Calculated properties

Calculations on Fe2IrNi (Cmmm) with r2SCAN yield a n(Fe 3d) per atom summed over filled states of 6.5, a centre of gravity of the occupied Fe 3d states with respect to the Fermi energy of -3.59 eV, a n(Ni 3d) per atom summed over filled states of 8.9, a centre of gravity of the occupied Ni 3d states with respect to the Fermi energy of -1.88 eV, a n(Ir 5d) per atom summed over filled states of 8.1 and a centre of gravity of the occupied Ir 5d states with respect to the Fermi energy of -3.67 eV.
Calculations on AgAsSnTe3 (P2_1/m) with r2SCAN + SOC yield a magnitude of the valence-band spin splitting of 0.00 meV, a valence-band spin-splitting strength αv of 0.00 eV Å, a conduction band spin-splitting energy of 0.00 meV and a SOC-induced spin-splitting parameter α (conduction band) of 0.00 eV Å.
Calculations on CdPb3Zr5 (P6_3/mcm) with r2SCAN yield a n(Pb 6p) per atom summed over filled states of 3.0 and a centre of gravity of the occupied Pb 6p states with respect to the Fermi energy of -2.54 eV.
With r2SCAN, we obtain for AuC2Nb4S (P-6m2) an enthalpy of formation of -0.72 eV/atom.
Calculations on Y4IrAg (F-43m) with r2SCAN yield an Y 4d PDOS at EF (states/eV/Y atom) of 1.12, an Ir 5d PDOS at EF (states/eV/Ir atom) of 0.20 and an Ag 4d PDOS at EF (states/eV/Ag atom) of 0.047.
Calculations on NaCl-type thorium monophosphide with r2SCAN yield an elastic stiffness constant C11 of 272 GPa, an elastic stiffness constant C12 of 39.2 GPa and an elastic stiffness constant C44 of 34.6 GPa.
With r2SCAN+U shifted to the HSE06 gap, we obtain for HgNiO6Os (P312) a zero-frequency electronic refractive index of 3.51, a clamped-ion dielectric permittivity ε(∞) of 12.3, a RI at 589 nm of 3.62, a long-wavelength birefringence of 0.103, an optical anisotropy Δn (589 nm) of 0.403 and an absorption threshold for vertical transitions at α = 1 μm⁻¹ of 1.20 eV.
Calculations on MgNiO12P3Ti (R3c) with r2SCAN+U yield a mean net atomic charge of Mg from Bader analysis of 1.80 e, a mean net atomic charge of Ni from Bader analysis of 1.57 e, a mean net atomic charge of Ti from Bader analysis of 2.48 e, a mean net atomic charge of P from Bader analysis of 3.90 e and a mean net atomic charge of O from Bader analysis of -1.46 e.
Calculations on CrNdOSe2 (C2/m) with r2SCAN yield a largest sphere-integrated spin magnetic moment (4f moments omitted) of 2.93 Bohr magnetons.
Calculations on CoMg6NiO8 (P4/mmm) with r2SCAN+U yield an elastic stiffness constant C11 of 319 GPa, an elastic stiffness constant C12 of 102 GPa, an elastic stiffness constant C13 of 104 GPa, an elastic stiffness constant C33 of 320 GPa, an elastic stiffness constant C44 of 134 GPa and an elastic stiffness constant C66 of 139 GPa.
With HSE06, we obtain for AuTc(PO4)2 (P-1) a calculated energy gap of 1.96 eV.
Calculations on C17H14O3 (Cmc2_1) with r2SCAN+rVV10 yield an effective mass of electrons of 4.80 m₀.
With r2SCAN, we obtain for Cs2O6PbPu (C2/m) a conduction-band density-of-states effective mass of 7.0 m₀, an effective density of states for electrons at T = 300 K of 4.7e+20 cm⁻³, an energy separation to the next conduction band of the same spin of 0.37 eV, an opposite-spin CB edge relative to the overall CB minimum of 0.15 eV, an effective mass of holes of 12 m₀ and a density of states effective mass of holes of 10 m₀.
Calculations on Pt2AuGa2 (P4/mbm) with r2SCAN yield a ħω_p (intraband, unscreened) of 5.55 eV, an unscreened plasma energy (minimum over polarisation directions) of 4.84 eV, a lowest plasmon energy of 13.78 eV, a plasmonic FOM (−Re ε/Im ε) at 633 nm of 0.08, a solar absorptivity of the opaque material of 41 % and a visible light transmission (VLT) through a 10 nm film of 24 %.
Calculations on calcium cyanamide (CaCN2) (P2_1/c) with r2SCAN shifted to the HSE06 gap yield a refractive index at 589 nm nearly normal to the ab plane of 1.65, an index of refraction along b at a wavelength of 589 nm of 1.99 and a refractive index at 589 nm for light polarized at 8° to a of 1.99.
With r2SCAN, we obtain for Cr3Pd12Ti (P4/mmm) a Ti 3d PDOS at EF (states/eV/Ti atom) of 0.70, a Cr 3d PDOS at EF (states/eV/Cr atom) of 1.50 and a Pd 4d PDOS at EF (states/eV/Pd atom) of 0.85.
With r2SCAN+rVV10, we obtain for As3Ba3NbO (Pnma) a conduction-band density-of-states effective mass of 2.5 m₀, an effective density of states for electrons at T = 300 K of 9.8e+19 cm⁻³, an energy distance from the lowest conduction band to the next of 0.00 eV, an effective mass of holes of 0.91 m₀, a density of states effective mass of holes of 1.4 m₀ and an effective valence band density of states (300 K) of 4.3e+19 cm⁻³.
With r2SCAN+U shifted to the HSE06 gap, we obtain for Ba2CoInO5 (P2_1) an absorption threshold for vertical transitions at α = 1 μm⁻¹ of 3.36 eV, a calculated onset–gap separation (E_onset − E_gap) of 0.08 eV, an absorption threshold for vertical transitions at α = 10 μm⁻¹ of 3.55 eV, an α_direct at λ = 589 nm of 0.00 per μm and an ideal solar conversion efficiency of a 0.5 micron thick PV cell without phonon-assisted absorption of 2.0 %.
With r2SCAN+rVV10, we obtain for CaSeO3·6H2O (R3) a valence-band separation Ev1 − Ev2 of 0.42 eV.
With r2SCAN+rVV10, we obtain for Cs2Pd3ThS6 (Fmmm) a n(Cs 5p) per atom summed over filled states of 6.0, a DOS-weighted average of E − E_VBM over occupied Cs 5p states of -7.75 eV, a n(Pd 4d) per atom summed over filled states of 8.9, a DOS-weighted average of E − E_VBM over occupied Pd 4d states of -2.46 eV, a n(Th 6d) per atom summed over filled states of 2.4 and a n(Th 5f) per atom summed over filled states of 0.6.
With r2SCAN, we obtain for YbBO3 (R-3c) an opposite-spin valence band edge below the VBM of 0.21 eV and an E_CBM(opposite spin) − E_CBM of 4.82 eV.
Calculations on Ca6N3Br2Cl (P-3m1) with r2SCAN yield a valence-band separation Ev1 − Ev2 of 0.00 eV.
With HSE06, we obtain for Co2F8Ge (P-1) a largest magnitude of the magnetisation integrated over one Co-centred atomic sphere of 2.64 Bohr magnetons.
Calculations on BaAl2Sb2 (R-3m) with r2SCAN+rVV10 yield a centre of gravity of the occupied Sb 5p states with respect to the Fermi energy of -3.09 eV.
With r2SCAN, we obtain for ordered Rb2Ge0.5Si0.5O3 (Cm) a calculated energy gap of 4.09 eV.
With r2SCAN+rVV10, we obtain for HfNiTe (Cmcm) a calculated SOC-corrected band gap of 0.00 eV.
Calculations on Cs3O3SeV (P2_1/m) with r2SCAN + SOC yield a magnitude of the valence-band spin splitting of 0.00 meV, a valence-band spin-splitting strength αv of 0.00 eV Å, a conduction band spin-splitting energy of 0.00 meV and a SOC-induced spin-splitting parameter α (conduction band) of 0.00 eV Å.
Calculations on AsPd2 (P-62m) with r2SCAN yield an avg. Bader vol. (Pd) of 15.9 Å³ and an avg. Bader vol. (As) of 15.1 Å³.
Calculations on B2MnO6Sn2 (C2/m) with r2SCAN+U+rVV10 yield an elastic stiffness constant C11 of 91.7 GPa, an elastic stiffness constant C12 of 21.5 GPa, an elastic stiffness constant C13 of 20.1 GPa, an elastic stiffness constant C22 of 127 GPa, an elastic stiffness constant C23 of 9.7 GPa and an elastic stiffness constant C33 of 42.2 GPa.
Calculations on HfNi2Zn (P6_3/mmc) with r2SCAN yield a cell volume per atom of 14.0 Å³/atom.
Calculations on La4N2Pt (Cmcm) with r2SCAN yield a Fermi-level density of states of 0.69 per eV per atom.
With r2SCAN, we obtain for Ca2LuO6Ta (P2_1/c) a magnitude of e²qQ/h at the Lu site of 473 MHz, a maximum lutetium nuclear quadrupole resonance (NQR) frequency of 96.2 MHz, an EFG Vzz (Ta) of 5.75 ×10²¹ V/m², an electric field gradient asymmetry η at the tantalum nucleus of 0.91, a magnitude of e²qQ/h at the Ta site of 441 MHz and a maximum tantalum nuclear quadrupole resonance (NQR) frequency of 86.2 MHz.